Calculated properties

When Sc3GaB4 (P-6m2) is calculated with r²SCAN, the shear modulus is 102 GPa and the Young's modulus is 247 GPa.